First-principles data

Calculations on ZnGeN2 (space group Pna21) (same cell size and shape as ZnSiN2) with rev-vdW-DF2 yield a mh* (harmonic average over directions) of 0.558 m₀. Calculations on Sn3Sb2 (space group Pn-3m) (ε_biax = +1% in the (001) plane) with DFT-PBEsol yield a theoretical density of 5.652 g/cc, a ⟨dNN⟩ of 3.059 Å, a shortest center-to-vertex distance in the Sb coordination polyhedron of 3.059 Å, a longest center-to-vertex distance in the Sb coordination polyhedron of 3.059 Å and a strain perpendicular to the (001) plane of -1.744 %.